Simulation summary

compound  symmetry  functional  result
Rh₆ZnZr  P4/mmm  r2SCAN  root-mean-square Fermi velocity 4.22 10⁵ m/s; plasma frequency along a 4.91 eV; plasma frequency along b 4.91 eV; plasma frequency along c 4.79 eV
AlC₄Ti₃  Pm3̄m  r2SCAN  root-mean-square Fermi velocity 4.81 10⁵ m/s; plasma frequency along a 4.58 eV; plasma frequency along b 4.58 eV; plasma frequency along c 4.58 eV
AlCa₃  Pnma  r2SCAN  root-mean-square Fermi velocity 2.63 10⁵ m/s; plasma frequency along a 1.14 eV; plasma frequency along b 1.26 eV; plasma frequency along c 1.42 eV
α-ditantalum carbide  P3̄m1  r2SCAN  root-mean-square Fermi velocity 6.19 10⁵ m/s; plasma frequency along a 3.74 eV; plasma frequency along b 3.74 eV; plasma frequency along c 4.13 eV
Hf₃Sn  P6₃/mmc  r2SCAN  root-mean-square Fermi velocity 3.46 10⁵ m/s
LiHfS2  R3m  r2SCAN  root-mean-square Fermi velocity 6.28 10⁵ m/s; plasma frequency along a 5.18 eV; plasma frequency along b 5.18 eV; plasma frequency along c 1.12 eV
AuPt₂Zn₄  R3̄m  r2SCAN  root-mean-square Fermi velocity 8.90 10⁵ m/s; plasma frequency along a 6.88 eV; plasma frequency along b 6.88 eV; plasma frequency along c 5.79 eV
Cu₂GaSc₃  P3̄m1  r2SCAN  root-mean-square Fermi velocity 3.98 10⁵ m/s; plasma frequency along a 4.40 eV; plasma frequency along b 4.40 eV; plasma frequency along c 3.75 eV
orthorhombic palladium monosilicide  -  r2SCAN  root-mean-square Fermi velocity 8.15 10⁵ m/s; plasma frequency along a 6.02 eV; plasma frequency along b 5.25 eV; plasma frequency along c 4.98 eV
Ga₂NiSc  Cmcm  r2SCAN  root-mean-square Fermi velocity 5.13 10⁵ m/s; plasma frequency along a 4.91 eV; plasma frequency along b 3.97 eV; plasma frequency along c 3.35 eV
Ca4Se3  R-3m  r2SCAN  root-mean-square Fermi velocity 2.93 10⁵ m/s; plasma frequency along a 1.20 eV; plasma frequency along b 1.20 eV; plasma frequency along c 0.57 eV
MoOs₃  Pm3̄m  r2SCAN  root-mean-square Fermi velocity 6.23 10⁵ m/s; plasma frequency along a 7.48 eV; plasma frequency along b 7.48 eV; plasma frequency along c 7.48 eV
SrZnGe  P-6m2  r2SCAN  root-mean-square Fermi velocity 4.44 10⁵ m/s; plasma frequency along a 3.05 eV; plasma frequency along b 3.05 eV; plasma frequency along c 1.85 eV
Ir₃Re  P6₃/mmc  r2SCAN  root-mean-square Fermi velocity 4.45 10⁵ m/s; plasma frequency along a 5.80 eV; plasma frequency along b 5.80 eV; plasma frequency along c 5.50 eV
CuPd₄  I4/m  r2SCAN  root-mean-square Fermi velocity 3.51 10⁵ m/s; plasma frequency along a 4.52 eV; plasma frequency along b 4.52 eV; plasma frequency along c 4.46 eV
Mg₃NZr₃  Fd3̄m  r2SCAN  root-mean-square Fermi velocity 1.75 10⁵ m/s; plasma frequency along a 1.62 eV; plasma frequency along b 1.62 eV; plasma frequency along c 1.62 eV
Au₃InLi₆  P2₁/m  r2SCAN  root-mean-square Fermi velocity 5.71 10⁵ m/s; plasma frequency along a 3.42 eV; plasma frequency along b 4.27 eV; plasma frequency along c 2.88 eV
C₄Nb₃Ti  Cmmm  r2SCAN  root-mean-square Fermi velocity 7.06 10⁵ m/s; plasma frequency along a 6.21 eV; plasma frequency along b 6.35 eV; plasma frequency along c 6.32 eV
Ti₃V  Cmcm  r2SCAN  root-mean-square Fermi velocity 2.54 10⁵ m/s; plasma frequency along a 3.64 eV; plasma frequency along b 2.68 eV; plasma frequency along c 2.82 eV
Ga₃LiMg₃  C2/m  r2SCAN  root-mean-square Fermi velocity 8.63 10⁵ m/s; plasma frequency along a 4.14 eV; plasma frequency along b 5.53 eV; plasma frequency along c 4.89 eV
Mo₃Ta  Fm3̄m  r2SCAN  root-mean-square Fermi velocity 7.80 10⁵ m/s; plasma frequency along a 7.25 eV; plasma frequency along b 7.25 eV; plasma frequency along c 7.25 eV
Hf₂NNi  Cmcm  r2SCAN  root-mean-square Fermi velocity 3.97 10⁵ m/s; plasma frequency along a 4.36 eV; plasma frequency along b 4.02 eV; plasma frequency along c 3.37 eV
2H-niobium(IV) selenide  -  r2SCAN  root-mean-square Fermi velocity 2.91 10⁵ m/s; plasma frequency along a 3.35 eV; plasma frequency along b 3.35 eV; plasma frequency along c 2.26 eV; mean plasma frequency within the layers in r2SCAN 3.35 eV
Hf2ZrN  Immm  r2SCAN  root-mean-square Fermi velocity 4.17 10⁵ m/s; plasma frequency along a 4.10 eV; plasma frequency along b 3.14 eV; plasma frequency along c 3.15 eV
Ru₄SiTi₃  Im3̄m  r2SCAN  root-mean-square Fermi velocity 7.01 10⁵ m/s; plasma frequency along a 3.10 eV; plasma frequency along b 3.10 eV; plasma frequency along c 3.10 eV
MgPd₄Pt  Cmmm  r2SCAN  root-mean-square Fermi velocity 3.25 10⁵ m/s; plasma frequency along a 4.67 eV; plasma frequency along b 4.06 eV; plasma frequency along c 4.57 eV
BaNb₄O₆  P4/mmm  r2SCAN  root-mean-square Fermi velocity 4.99 10⁵ m/s; plasma frequency along a 3.37 eV; plasma frequency along b 3.37 eV; plasma frequency along c 2.89 eV
CoGa₃  P4₂/mnm  r2SCAN  root-mean-square Fermi velocity 4.38 10⁵ m/s; plasma frequency along a 2.50 eV; plasma frequency along b 2.50 eV; plasma frequency along c 2.60 eV
N₂SiTi₄  Cmcm  r2SCAN  root-mean-square Fermi velocity 2.90 10⁵ m/s; plasma frequency along a 3.87 eV; plasma frequency along b 2.04 eV; plasma frequency along c 2.91 eV
polydymite (trinickel tetrasulfide)  -  r2SCAN  root-mean-square Fermi velocity 3.56 10⁵ m/s; plasma frequency along a 2.89 eV; plasma frequency along b 2.89 eV; plasma frequency along c 2.89 eV
CGaMo₂ MAX phase  -  r2SCAN  root-mean-square Fermi velocity 5.06 10⁵ m/s; plasma frequency along a 5.85 eV; plasma frequency along b 5.85 eV; plasma frequency along c 3.82 eV
Ba₂Bi₂CsO₇  I4/mmm  r2SCAN  root-mean-square Fermi velocity 5.58 10⁵ m/s; plasma frequency along a 2.65 eV; plasma frequency along b 2.65 eV; plasma frequency along c 0.41 eV